Relaxed structures from a DFT study of F on O's site in a stack of amorphous HfO2 and amorphous SiO2 between TiN(001) electrodes with 1.7 more O per nm²

They can include metastable forms and reference structures, such as a clean host or a free molecule. Learned potentials proposed many of the starting structures, and made any amorphous part.

A periodic cell (FHf35N65O121Si24Ti65), relaxed in r2SCAN:
311
Lattice="10.79 0 0 0 10.79 0 -0.2897 2.055 31.5144" pbc="T T T"
N 6.403 0.305 0.047
N 5.556 4.431 0.025
N 0.587 7.735 0.015
N 8.878 9.426 0.039
N 2.264 10.238 0.043
N 3.951 1.958 0.052
N 8.079 2.753 0.105
Ti 3.506 4.028 0.149
N 9.722 5.289 0.075
Ti 1.022 5.708 0.142
N 7.207 6.893 0.07
N 4.705 8.564 0.063
Ti 4.33 10.642 0.087
Ti 5.982 2.345 0.169
Ti 5.137 6.506 0.15
Ti 2.664 8.155 0.15
Ti 6.435 0.278 2.148
N 8.495 0.704 2.104
Ti 10.567 1.117 2.087
N 1.832 1.531 2.089
Ti 3.881 1.924 2.135
N 5.999 2.354 2.131
Ti 8.129 2.763 2.117
N 10.149 3.191 2.09
Ti 1.394 3.554 2.132
N 3.496 4.017 2.127
N 7.652 4.84 2.107
Ti 9.689 5.261 2.129
N 0.998 5.68 2.114
Ti 3.073 6.091 2.131
N 5.162 6.513 2.124
Ti 7.266 6.937 2.121
N 9.304 7.347 2.091
Ti 0.539 7.787 2.141
N 2.654 8.179 2.122
N 6.829 9.001 2.095
Ti 8.893 9.425 2.115
N 0.172 9.841 2.079
Ti 2.227 10.289 2.119
N 4.332 10.662 2.123
Ti 5.617 4.44 2.167
Ti 4.764 8.604 2.158
N 6.416 0.282 4.245
N 10.56 1.123 4.239
Ti 5.997 2.351 4.223
N 1.415 3.603 4.246
Ti 3.486 4.021 4.232
N 5.578 4.436 4.242
N 9.72 5.268 4.233
Ti 1.017 5.691 4.223
Ti 5.151 6.514 4.215
N 7.241 6.925 4.245
N 0.592 7.768 4.229
Ti 2.663 8.175 4.235
N 4.753 8.59 4.245
Ti 6.837 9.011 4.235
N 8.9 9.421 4.223
Ti 4.326 10.671 4.242
Ti 8.487 0.708 4.296
Ti 1.84 1.535 4.303
N 3.905 1.948 4.26
N 8.071 2.774 4.251
Ti 10.135 3.187 4.282
Ti 7.657 4.844 4.274
N 3.083 6.101 4.259
Ti 9.311 7.341 4.266
Ti 0.18 9.845 4.251
N 2.25 10.258 4.259
N 5.986 2.357 6.339
N 3.486 4.032 6.335
Ti 5.568 4.443 6.316
Ti 9.719 5.274 6.322
N 1.006 5.696 6.35
N 5.166 6.516 6.326
Ti 0.601 7.774 6.327
Ti 4.768 8.586 6.327
Ti 8.914 9.415 6.332
Ti 6.418 11.056 6.343
N 8.485 0.701 6.378
Ti 10.561 1.111 6.371
N 1.83 1.54 6.388
Ti 3.907 1.964 6.419
Ti 8.053 2.782 6.403
N 10.127 3.193 6.389
Ti 1.396 3.62 6.377
N 7.646 4.849 6.36
Ti 3.105 6.107 6.409
Ti 7.225 6.924 6.393
N 9.317 7.344 6.372
N 2.68 8.184 6.351
N 6.839 9.004 6.384
N 0.187 9.84 6.381
Ti 2.253 10.252 6.405
N 4.336 10.664 6.364
Ti 8.475 0.653 8.435
Ti 1.769 1.554 8.44
Ti 5.974 2.359 8.411
Ti 10.12 3.236 8.427
Ti 3.489 4.049 8.383
N 5.551 4.443 8.376
Ti 7.628 4.814 8.43
N 9.725 5.265 8.411
Ti 0.948 5.747 8.415
Ti 5.189 6.532 8.397
Ti 9.37 7.348 8.444
N 0.607 7.782 8.441
Ti 2.693 8.202 8.431
N 4.793 8.603 8.408
N 8.926 9.412 8.42
Ti 4.392 10.596 8.371
N 10.556 1.117 8.547
N 3.885 1.941 8.522
N 3.1 6.114 8.546
N 7.26 6.925 8.536
Ti 6.858 9.06 8.503
Ti 0.175 9.786 8.464
N 6.404 11.064 8.469
N 8.048 2.762 8.608
N 1.361 3.655 8.568
N 2.298 10.261 8.695
O 8.589 0.704 10.526
O 5.878 2.47 10.457
O 7.615 4.8 10.507
O 5.23 6.494 10.546
O 9.277 7.136 10.531
O 2.917 8.108 10.49
O 0.273 9.938 10.542
O 1.712 1.848 10.643
Hf 3.902 2.083 10.643
O 3.179 4.029 10.59
O 1.053 5.894 10.555
O 7.157 8.927 10.585
O 10.098 3.021 10.679
Hf 3.313 6.147 10.679
Hf 7.216 6.819 10.693
Hf 7.804 2.81 10.855
Hf 1.044 3.97 11.138
Hf 10.633 1.008 11.18
Hf 2.189 9.804 11.159
O 3.993 10.845 11.252
Hf 10.515 7.049 12.005
Hf 7.914 10.136 11.979
O 6.862 1.115 12.494
O 1.403 8.146 12.48
O 10.615 5.024 12.605
O 4.149 2.223 12.671
O 2.7 5.49 12.663
O 9.399 8.866 12.68
O 1.422 11.069 12.719
O 9.523 1.089 12.822
O 8.025 3.484 12.82
O 7.232 6.705 12.846
O 6.133 9.498 12.927
O 5.18 4.575 13.03
F 1.551 3.149 13.14
Hf 4.961 11.173 13.175
Hf 3.537 3.839 13.755
Hf 6.907 4.872 13.759
O 4.223 7.643 13.826
Hf 2.386 7.114 13.882
Hf 8.086 1.772 14.065
O 10.249 6.978 14.159
Hf 6.158 7.915 14.173
O 3.503 10.19 14.281
O 8.199 10.397 14.456
Hf 10.455 4.935 14.62
Hf 9.717 8.973 14.688
Hf 1.931 11.435 14.664
O 3.477 2.016 14.973
O 9.648 3.064 15.048
O 5.929 11.621 14.957
O 6.745 3.256 15.114
O 1.586 5.551 15.072
O 6.047 6.151 15.201
O 0.082 10.614 15.197
O 1.735 8.379 15.386
O 8.466 5.27 15.483
O 7.963 8.155 15.526
O 4.195 4.218 15.669
O 5.53 9.051 15.806
O 8.173 1.507 16.186
O 1.211 1.986 16.245
Hf 5.086 2.29 16.191
Hf 3.573 9.094 16.177
Hf 7.081 10.344 16.282
O 3.425 6.958 16.454
Hf 10.174 1.124 16.655
Hf 8.185 3.55 16.704
O 10.247 8.043 16.71
O 2.822 10.821 16.711
O 10.559 5.479 16.82
Hf 4.984 5.667 16.801
Hf 1.309 6.864 16.817
Hf 8.596 6.771 16.964
O 8.964 10.275 17.293
O 6.173 3.87 17.471
O 6.056 11.636 17.537
O 9.825 2.832 17.723
O 6.657 6.752 17.711
Hf 2.191 1.579 17.999
O 4.044 2.483 18.029
O 1.414 8.441 18.241
O 6.82 9.303 18.165
O 0.455 11.077 18.206
O 8.576 4.966 18.279
O 4.03 8.997 18.414
Hf 10.251 9.252 18.483
Hf -0.006 4.34 18.608
O 1.574 5.759 18.585
O 4.397 6.183 18.689
O 1.427 3.109 19.034
O 9.09 7.452 19.008
Hf 5.619 7.892 19.054
O 7.545 2.056 19.215
Hf 5.832 2.98 19.261
Hf 7.051 10.912 19.344
Hf 2.478 9.152 19.747
O 2.728 11.292 19.84
O 8.967 10.26 20.035
Hf 2.916 5.686 20.062
Hf 8.322 5.914 20.131
O 5.313 11.949 20.132
O 6.983 4.253 20.543
O 10.085 4.76 20.549
O 0.443 9.274 20.456
O 4.518 4.413 20.555
O 6.231 6.603 20.597
O 3.146 7.552 20.64
O 6.242 9.321 20.614
Si 3.908 11.665 20.892
Si 5.806 5.153 21.246
Si 10 9.989 21.277
O 1.664 5.117 21.518
O 4.089 10.21 21.628
O 3.717 2.099 21.925
Si 0.246 4.519 21.945
O 8.355 6.238 22.046
Si 5.639 9.765 22.045
O 10.548 11.308 21.982
O 0.351 2.954 22.313
O 9.293 9.023 22.358
O 6.485 11.076 22.514
O 5.676 5.123 22.837
Si 0.417 1.532 23.046
O 10.325 5.179 23.238
O 5.607 8.687 23.228
O 1.95 11.878 23.352
Si 3.346 1.867 23.522
O 6.531 2.749 23.477
Si 8.879 5.87 23.518
O 0.635 8.405 23.688
Si 9.811 8.599 23.849
Si 6.202 11.999 23.846
O 3.175 9.163 24.049
Si 6.366 4.265 24.052
O 4.597 11.821 24.133
O 7.826 4.914 24.303
O 9.089 7.247 24.331
O 3.175 3.177 24.445
Si 4.604 8.53 24.492
O 10.473 12.185 24.473
O 4.328 6.972 24.817
Si 1.759 8.86 24.77
O 9.543 9.774 24.91
O 7.084 11.466 25.044
O 5.389 4.232 25.341
O 1.246 10.205 25.481
Si -0.223 10.9 25.49
Si 3.844 3.895 25.764
O 1.981 7.656 25.833
O 5.139 9.17 25.876
O 2.967 5.213 26.084
Si 3.309 6.764 26.09
Si 7.164 11.582 26.675
O 7.872 2.214 26.955
O 10.258 11.34 26.973
O 3.773 3.096 27.146
O 7.879 10.211 27.15
O 5.628 11.717 27.184
O 4.046 7.341 27.42
Si 4.942 8.71 27.453
O 8.228 4.82 27.587
O 8.698 7.508 27.613
O 1.707 12.444 27.632
O 10.188 3.015 27.808
Si 8.589 3.273 27.973
Si 0.13 12.377 28.041
Si 7.935 8.89 28.121
O 6.347 8.472 28.161
O 4.181 9.879 28.298
Si 2.84 2.543 28.372
Si 8.559 6.13 28.531
Si 5.012 11.27 28.617
O 3.935 12.383 29.205
O 2.112 3.526 29.396
O 9.823 5.649 29.441
O 8.106 2.921 29.467
O 8.698 9.306 29.473
O -0.067 11.825 29.514
O 7.362 6.511 29.558
O 6.256 11.066 29.579
Ti 8.171 2.783 31.292
Ti 1.633 3.592 31.274
Ti 9.91 5.283 31.275
Ti 8.978 9.368 31.292
Ti 7.313 6.863 31.369
Ti 6.525 11.08 31.446
Ti -0.114 11.87 31.363
N 10.293 3.204 31.508
N 1.155 5.657 31.51
N 2.788 8.149 31.497

A periodic cell (FHf35N65O121Si24Ti65), relaxed in r2SCAN:
311
Lattice="10.79 0 0 0 10.79 0 -0.2897 2.055 31.5144" pbc="T T T"
N 6.386 0.249 0.028
N 3.938 1.897 0.028
N 5.539 4.371 0.005
N 4.689 8.505 0.037
N 8.863 9.36 0.018
N 2.249 10.174 0.015
Ti 5.965 2.284 0.143
N 8.06 2.699 0.081
Ti 3.488 3.97 0.118
N 9.697 5.23 0.06
Ti 1.003 5.643 0.116
Ti 5.119 6.449 0.124
N 7.189 6.837 0.05
Ti 2.648 8.094 0.121
Ti 4.311 10.584 0.058
Ti 10.547 1.05 2.045
N 1.814 1.469 2.044
Ti 6.416 0.214 2.121
N 8.476 0.639 2.076
Ti 3.867 1.861 2.108
N 5.981 2.293 2.104
Ti 8.111 2.71 2.104
N 10.128 3.13 2.067
Ti 1.365 3.496 2.108
N 3.478 3.955 2.092
Ti 5.599 4.379 2.143
N 7.634 4.78 2.091
Ti 9.668 5.206 2.089
N 0.978 5.616 2.087
Ti 3.053 6.028 2.1
N 5.143 6.45 2.099
Ti 7.253 6.87 2.108
N 9.285 7.282 2.081
Ti 0.518 7.713 2.118
N 2.635 8.113 2.089
Ti 4.745 8.541 2.132
N 6.811 8.937 2.076
Ti 8.877 9.362 2.09
N 0.152 9.778 2.053
Ti 2.208 10.22 2.096
N 4.314 10.598 2.095
N 10.538 1.053 4.199
Ti 1.819 1.461 4.241
N 3.888 1.879 4.221
Ti 5.977 2.284 4.2
N 8.05 2.707 4.227
N 1.398 3.537 4.197
Ti 3.474 3.962 4.192
N 5.559 4.371 4.214
N 9.7 5.199 4.23
Ti 0.989 5.62 4.182
N 3.062 6.034 4.222
Ti 5.131 6.447 4.194
N 7.219 6.858 4.234
N 0.57 7.699 4.207
Ti 2.64 8.101 4.199
N 4.731 8.52 4.218
Ti 6.82 8.941 4.215
N 8.879 9.352 4.201
Ti 0.151 9.774 4.222
N 2.231 10.186 4.224
Ti 4.311 10.599 4.21
N 6.395 11.005 4.215
Ti 8.468 0.637 4.264
Ti 10.11 3.118 4.265
Ti 7.64 4.783 4.265
Ti 9.291 7.277 4.268
N 8.461 0.629 6.347
Ti 10.548 1.046 6.342
N 1.814 1.458 6.323
N 5.963 2.287 6.315
N 10.107 3.112 6.335
Ti 1.383 3.533 6.293
N 3.47 3.959 6.294
Ti 5.56 4.375 6.284
N 0.987 5.619 6.311
N 5.142 6.444 6.314
Ti 0.575 7.703 6.299
N 2.655 8.108 6.319
Ti 4.743 8.515 6.295
Ti 8.891 9.342 6.311
Ti 2.236 10.168 6.344
N 4.312 10.589 6.324
Ti 6.384 10.988 6.311
Ti 3.88 1.884 6.357
Ti 8.023 2.711 6.354
N 7.626 4.779 6.355
Ti 9.712 5.193 6.38
Ti 3.066 6.034 6.367
Ti 7.208 6.852 6.381
N 9.295 7.272 6.365
N 6.816 8.932 6.36
N 0.161 9.767 6.354
Ti 4.376 10.526 8.324
Ti 8.426 0.577 8.403
Ti 1.785 1.489 8.378
Ti 5.938 2.28 8.384
Ti 10.14 3.046 8.357
N 1.377 3.53 8.383
Ti 3.468 3.982 8.361
N 5.539 4.372 8.355
Ti 7.536 4.729 8.401
Ti 1.03 5.639 8.386
Ti 5.109 6.462 8.404
Ti 9.353 7.344 8.406
N 0.58 7.706 8.398
Ti 2.652 8.112 8.413
N 4.763 8.538 8.377
N 8.892 9.34 8.415
N 6.367 10.996 8.435
N 10.532 1.028 8.532
N 3.87 1.862 8.492
N 9.724 5.168 8.507
N 3.067 6.042 8.498
Ti 6.833 8.99 8.461
Ti 0.136 9.749 8.452
N 8.002 2.691 8.577
N 7.221 6.854 8.554
N 2.279 10.153 8.628
O 1.82 1.38 10.422
O 5.815 2.396 10.428
O 2.828 8.083 10.419
O 3.359 4.017 10.457
O 7.762 4.768 10.547
O 5.11 6.432 10.533
O 8.487 11.442 10.485
O 9.954 2.969 10.612
Hf 9.916 4.991 10.614
O 0.962 5.861 10.556
O 7.14 8.894 10.646
O 0.173 9.866 10.568
Hf 3.785 2.096 10.652
Hf 3.093 6.016 10.702
Hf 7.045 6.859 10.711
O 9.243 7.033 10.652
Hf 7.701 2.593 10.959
Hf 2.207 9.899 10.991
Hf 10.643 1.043 11.121
O 4.037 10.82 11.35
Hf 7.84 10.21 12.04
Hf 10.484 7.515 12.193
O 6.795 1.216 12.498
O 1.494 8.387 12.488
O 1.282 11.262 12.617
O 9.386 1.166 12.711
O 3.76 2.228 12.721
O 10.194 5.409 12.694
O 2.815 5.661 12.748
O 7.978 3.505 12.818
O 7.111 6.77 12.843
O 9.318 9.007 12.828
O 6.099 9.602 13.01
O 5.206 4.445 13.124
Hf 4.885 11.271 13.238
F 1.369 3.254 13.827
Hf 6.921 4.934 13.79
Hf 3.474 3.98 13.876
Hf 2.377 7.299 13.914
O 4.202 7.876 14.044
Hf 8.073 1.845 14.131
O 10.539 7.276 14.252
Hf 6.172 8.009 14.264
O 3.369 10.432 14.342
Hf 1.877 1.042 14.443
O 8.204 10.524 14.495
Hf 10.562 4.955 14.625
Hf 9.777 9.152 14.918
O 5.978 11.752 14.983
O 3.562 2.156 15.082
O 9.677 3.117 15.058
O 1.689 5.671 15.077
O 0.195 10.821 15.117
O 6.813 3.358 15.185
O 6.069 6.218 15.228
O 8.563 5.365 15.472
O 7.996 8.209 15.545
O 1.787 8.497 15.495
O 4.217 4.349 15.761
O 5.566 9.204 15.867
Hf 3.582 9.262 16.199
O 8.224 1.599 16.278
O 1.285 2.097 16.31
Hf 5.136 2.41 16.271
Hf 7.118 10.466 16.34
O 3.486 7.089 16.586
Hf 10.262 1.235 16.665
Hf 8.249 3.653 16.745
O -0.122 5.479 16.804
O 10.316 8.044 16.766
Hf 5.016 5.787 16.875
Hf 1.397 6.92 16.852
Hf 8.643 6.834 16.989
O 9.169 10.219 17.007
O 3.084 10.959 16.973
O 6.249 3.978 17.534
O 6.106 11.752 17.604
O 6.71 6.871 17.714
O 9.871 2.912 17.771
Hf 2.269 1.673 18.049
O 4.097 2.655 18.115
O 6.968 9.446 18.212
O 0.482 11.169 18.214
O 8.641 5.074 18.301
O 1.46 8.542 18.277
O 4.117 9.06 18.544
Hf 10.313 9.326 18.482
Hf 0.069 4.413 18.644
O 1.619 5.863 18.645
O 4.485 6.27 18.79
O 9.126 7.549 19.042
O 1.49 3.213 19.119
Hf 5.721 7.998 19.093
O 7.564 2.164 19.327
Hf 5.852 3.118 19.33
Hf 7.031 11.05 19.43
Hf 2.526 9.236 19.795
O 2.715 11.389 19.912
O 8.999 10.38 19.992
Hf 2.959 5.771 20.128
Hf 8.4 6.004 20.177
O 5.303 12.07 20.176
O 0.46 9.374 20.464
O 7.042 4.382 20.582
O 4.583 4.517 20.642
O 10.151 4.856 20.588
O 6.3 6.729 20.657
O 3.105 7.625 20.728
O 6.277 9.418 20.654
Si 3.908 11.763 20.939
Si 5.875 5.279 21.305
Si 10.004 10.084 21.258
O 1.723 5.186 21.593
O 4.107 10.296 21.656
O 3.728 2.192 21.976
Si 0.297 4.595 21.993
O 10.532 11.39 22.004
O 8.398 6.284 22.096
Si 5.652 9.846 22.076
O 0.384 3.024 22.338
O 9.28 9.097 22.318
O 6.494 11.165 22.526
O 5.747 5.226 22.896
Si 0.431 1.6 23.062
O 5.62 8.755 23.246
O 10.367 5.238 23.292
O 1.96 11.924 23.366
O 6.552 2.82 23.534
Si 3.349 1.923 23.558
Si 8.918 5.924 23.569
O 0.633 8.481 23.64
Si 9.808 8.674 23.807
Si 6.209 12.066 23.871
O 3.177 9.212 24.042
Si 6.4 4.339 24.107
O 4.607 11.88 24.162
O 9.111 7.328 24.341
O 7.869 4.972 24.369
O 3.173 3.224 24.486
Si 4.599 8.572 24.491
O 10.496 12.262 24.496
Si 1.751 8.905 24.74
O 4.312 7.013 24.808
O 9.54 9.854 24.862
O 7.085 11.474 25.044
O 5.396 4.298 25.378
O 1.244 10.242 25.469
Si -0.218 10.949 25.476
Si 3.851 3.944 25.794
O 1.953 7.685 25.789
O 5.131 9.198 25.882
O 2.954 5.25 26.1
Si 3.281 6.802 26.071
Si 7.165 11.568 26.672
O 7.888 2.191 26.948
O 10.252 11.346 26.969
O 7.867 10.186 27.136
O 3.779 3.133 27.171
O 5.631 11.725 27.184
O 4.003 7.375 27.41
Si 4.92 8.725 27.45
O 8.209 4.788 27.572
O 8.665 7.477 27.589
O 1.715 12.441 27.622
O 10.193 3.012 27.823
Si 8.589 3.25 27.97
Si 0.138 12.371 28.035
Si 7.912 8.862 28.1
O 6.321 8.459 28.158
O 4.165 9.894 28.296
Si 2.837 2.547 28.372
Si 8.532 6.102 28.509
Si 5.01 11.273 28.613
O 3.939 12.389 29.207
O 2.085 3.509 29.396
O 9.799 5.619 29.417
O 8.094 2.884 29.456
O 7.336 6.475 29.538
O 8.686 9.264 29.452
O -0.065 11.793 29.498
O 6.255 11.04 29.566
Ti 9.889 5.227 31.241
Ti 8.153 2.73 31.28
Ti 1.611 3.544 31.275
Ti 8.958 9.321 31.265
Ti -0.124 11.801 31.342
Ti 7.293 6.804 31.352
Ti 6.511 11.018 31.431
N 10.27 3.152 31.489
N 1.135 5.605 31.476
N 2.774 8.091 31.466
N 0.275 9.732 31.501

A periodic cell (FHf35N65O121Si24Ti65), relaxed in r2SCAN:
311
Lattice="10.79 0 0 0 10.79 0 -0.2897 2.055 31.5144" pbc="T T T"
N 6.376 0.364 0.025
N 3.922 2.017 0.029
N 5.529 4.49 0.002
N 4.679 8.623 0.045
N 8.853 9.485 0.02
N 2.238 10.298 0.024
Ti 5.956 2.404 0.149
N 8.054 2.809 0.088
Ti 3.481 4.09 0.123
N 9.697 5.343 0.055
Ti 0.996 5.767 0.119
Ti 5.112 6.566 0.126
N 7.182 6.95 0.051
Ti 2.636 8.214 0.126
Ti 4.307 10.698 0.063
Ti 6.405 0.342 2.128
N 8.467 0.765 2.083
Ti 10.542 1.18 2.068
N 1.806 1.594 2.065
Ti 3.854 1.987 2.112
N 5.971 2.416 2.112
Ti 8.099 2.824 2.095
N 10.123 3.252 2.069
Ti 1.367 3.615 2.108
N 3.47 4.079 2.102
Ti 5.591 4.501 2.143
N 7.625 4.901 2.085
Ti 9.662 5.321 2.109
N 0.971 5.741 2.092
Ti 3.046 6.152 2.106
N 5.135 6.575 2.1
Ti 7.238 6.998 2.099
N 9.278 7.408 2.07
Ti 0.513 7.85 2.117
N 2.627 8.242 2.098
Ti 4.736 8.668 2.135
N 6.802 9.063 2.074
Ti 8.866 9.486 2.094
N 0.145 9.903 2.057
Ti 2.199 10.354 2.093
N 4.304 10.725 2.102
N 6.386 0.348 4.224
N 10.53 1.188 4.212
N 3.877 2.015 4.247
Ti 5.965 2.417 4.199
N 8.04 2.838 4.231
N 1.387 3.669 4.223
Ti 3.458 4.086 4.216
N 5.55 4.503 4.217
N 9.691 5.332 4.212
Ti 0.987 5.756 4.202
N 3.054 6.169 4.225
Ti 5.125 6.582 4.191
N 7.213 6.99 4.223
Ti 9.282 7.405 4.241
N 0.563 7.833 4.205
Ti 2.632 8.245 4.212
N 4.725 8.657 4.219
Ti 6.809 9.076 4.21
N 8.87 9.485 4.201
Ti 0.15 9.91 4.229
N 2.221 10.326 4.234
Ti 4.297 10.741 4.224
Ti 8.455 0.774 4.273
Ti 1.812 1.602 4.284
Ti 10.106 3.253 4.258
Ti 7.628 4.906 4.253
Ti 10.518 1.178 6.334
N 5.951 2.429 6.33
N 3.456 4.11 6.301
Ti 5.543 4.515 6.285
N 7.617 4.918 6.338
Ti 9.688 5.34 6.301
N 0.977 5.766 6.324
N 5.14 6.59 6.297
Ti 0.565 7.839 6.302
N 2.65 8.259 6.316
Ti 4.747 8.66 6.296
Ti 8.876 9.478 6.308
N 0.148 9.908 6.347
N 4.304 10.741 6.339
Ti 6.388 11.129 6.317
N 8.449 0.767 6.354
N 1.797 1.611 6.357
Ti 3.877 2.043 6.408
Ti 8.013 2.849 6.393
N 10.093 3.261 6.364
Ti 1.365 3.688 6.356
Ti 3.076 6.191 6.359
Ti 7.201 6.992 6.369
N 9.287 7.408 6.356
N 6.81 9.073 6.364
Ti 2.221 10.327 6.383
Ti 3.495 4.162 8.341
Ti 4.382 10.689 8.326
Ti 8.42 0.715 8.413
Ti 1.726 1.626 8.406
Ti 5.919 2.435 8.414
Ti 10.071 3.301 8.398
N 5.525 4.522 8.352
Ti 7.589 4.89 8.406
N 9.698 5.33 8.39
Ti 0.928 5.831 8.385
Ti 5.17 6.62 8.366
Ti 9.335 7.404 8.438
N 0.579 7.853 8.418
Ti 2.667 8.29 8.375
N 4.77 8.69 8.374
N 8.886 9.473 8.396
Ti 0.125 9.845 8.427
N 6.362 11.133 8.448
N 10.503 1.179 8.502
N 3.074 6.227 8.482
N 7.235 6.994 8.535
Ti 6.833 9.116 8.497
N 3.847 2.033 8.618
N 8.002 2.828 8.581
N 1.316 3.731 8.571
N 2.275 10.342 8.694
O 1.674 1.728 10.436
O 3.249 4.25 10.373
O 8.468 0.746 10.5
O 5.818 2.539 10.531
O 7.583 4.856 10.488
O 1.083 5.961 10.544
O 5.209 6.576 10.498
O 9.256 7.14 10.546
O 2.936 8.31 10.466
O 0.181 9.978 10.474
O 10.075 3.049 10.649
O 7.127 8.97 10.602
Hf 3.826 2.32 10.734
Hf 3.273 6.33 10.654
Hf 7.192 6.871 10.727
Hf 7.776 2.881 10.802
Hf 1.116 3.947 10.988
Hf 2.145 10.046 10.958
Hf 10.505 1.041 11.092
O 3.889 11.184 11.591
Hf 10.555 7.014 11.985
Hf 7.876 10.142 12.048
O 2.452 3.083 12.336
O 1.327 8.279 12.405
O 6.705 1.044 12.601
O 0.016 4.936 12.582
O 1.231 11.228 12.556
O 2.959 5.823 12.653
O 9.312 8.775 12.722
O 9.378 0.973 12.755
O 7.959 3.414 12.803
O 7.042 6.559 12.85
O 6.081 9.381 13.004
O 5.015 4.101 13.056
Hf 4.96 11.026 13.351
Hf 6.707 4.676 13.733
Hf 3.214 4.106 13.897
Hf 2.336 7.363 13.86
Hf 8.056 1.693 14.108
O 10.38 6.92 14.128
O 4.178 7.841 14.172
Hf 6.182 7.806 14.289
O 3.243 10.193 14.312
O 3.739 1.936 14.385
F 1.24 3.241 14.41
Hf 1.861 11.661 14.374
O 8.178 10.307 14.468
Hf 10.557 4.796 14.608
Hf 9.735 8.901 14.706
O 1.808 5.638 14.934
O 9.576 2.979 14.997
O 0.145 10.594 15.042
O 5.949 11.487 15.093
O 6.726 3.135 15.151
O 5.898 5.969 15.167
O 8.522 5.188 15.514
O 7.977 8.009 15.501
O 1.766 8.365 15.556
O 4.033 3.996 15.881
O 5.59 9.012 15.911
O 8.265 1.378 16.211
Hf 3.633 9.127 16.195
O 1.382 1.736 16.304
Hf 4.938 2.085 16.254
Hf 7.156 10.292 16.38
O 3.509 6.923 16.617
Hf 8.228 3.437 16.687
O 0.057 5.17 16.716
O 10.303 7.799 16.732
Hf 10.296 11.752 16.651
Hf 1.451 6.725 16.837
O 3.539 11.097 16.769
Hf 4.96 5.505 16.879
Hf 8.588 6.654 16.965
O 9.152 10.045 17.116
O 6.249 3.77 17.517
O 9.892 2.681 17.693
O 6.657 6.68 17.654
O 6.198 11.623 17.659
Hf 2.304 1.418 18.09
O 4.098 2.466 18.181
O 8.708 4.883 18.245
O 6.935 9.242 18.226
O 0.589 10.871 18.173
O 1.461 8.29 18.305
O 4.057 8.927 18.498
Hf 10.31 9.06 18.479
Hf 0.085 4.189 18.572
O 1.631 5.645 18.649
O 4.476 6.062 18.771
O 9.099 7.358 19.024
O 1.499 2.963 19.053
Hf 5.675 7.813 19.056
Hf 5.899 2.883 19.301
O 7.622 1.949 19.419
Hf 7.069 10.844 19.465
Hf 2.505 9.001 19.832
O 2.732 11.153 19.914
O 9.029 10.156 20.005
Hf 2.975 5.548 20.12
Hf 8.424 5.796 20.15
O 5.318 11.858 20.193
O 10.177 4.663 20.544
O 0.465 9.119 20.487
O 7.068 4.201 20.555
O 4.608 4.307 20.61
O 6.32 6.541 20.585
O 3.181 7.41 20.719
O 6.256 9.223 20.666
Si 3.918 11.568 20.946
Si 5.889 5.102 21.25
Si 10.033 9.881 21.273
O 1.74 4.982 21.583
O 4.106 10.12 21.696
O 3.688 2.019 21.946
Si 0.299 4.412 21.96
O -0.175 11.194 21.963
O 8.437 6.155 22.055
Si 5.659 9.684 22.091
O 0.363 2.844 22.31
O 9.292 8.963 22.378
O 6.506 11.008 22.532
O 5.752 5.121 22.843
Si 0.429 12.219 23.048
O 10.38 5.076 23.255
O 5.634 8.632 23.294
O 6.52 2.71 23.448
O 1.956 11.808 23.423
Si 3.347 1.813 23.549
Si 8.94 5.777 23.533
O 0.647 8.37 23.701
Si 6.209 11.962 23.84
Si 9.818 8.531 23.865
Si 6.398 4.223 24.049
O 3.178 9.124 24.092
O 4.61 11.776 24.146
O 7.878 4.824 24.313
O 9.137 7.157 24.345
O 10.435 12.085 24.448
O 3.188 3.14 24.451
Si 4.608 8.497 24.538
Si 1.756 8.817 24.801
O 4.343 6.941 24.871
O 9.529 9.683 24.949
O 7.095 11.465 25.05
O 5.41 4.198 25.332
O 1.224 10.147 25.526
Si 10.54 10.834 25.503
Si 3.863 3.869 25.759
O 1.975 7.609 25.86
O 5.129 9.157 25.917
O 2.983 5.18 26.102
Si 3.311 6.734 26.129
Si 7.135 11.594 26.677
O 7.823 2.236 26.96
O 10.232 11.337 26.968
O 3.787 3.075 27.144
O 7.853 10.23 27.157
O 5.591 11.71 27.169
O 4.032 7.33 27.464
Si 4.92 8.706 27.49
O 8.207 4.85 27.566
O 8.673 7.537 27.602
O 1.68 12.47 27.609
O 10.157 3.033 27.764
Si 8.562 3.301 27.951
Si 0.102 12.398 28.011
Si 7.915 8.914 28.125
O 6.328 8.498 28.202
O 4.156 9.882 28.326
Si 2.819 2.557 28.355
Si 8.538 6.157 28.513
Si 4.982 11.284 28.612
O 3.899 12.392 29.203
O 2.096 3.557 29.369
O 9.804 5.684 29.422
O 8.092 2.97 29.454
O 7.343 6.537 29.544
O 8.692 9.339 29.466
O -0.091 11.876 29.497
O 6.238 11.113 29.565
Ti 1.611 3.648 31.242
Ti 8.145 2.841 31.276
Ti 9.885 5.337 31.259
Ti 7.289 6.918 31.347
Ti 8.956 9.422 31.283
Ti -0.144 11.93 31.342
Ti 6.504 11.139 31.428
N 10.269 3.262 31.489
N 1.131 5.715 31.488
N 2.762 8.209 31.472
N 0.272 9.848 31.509
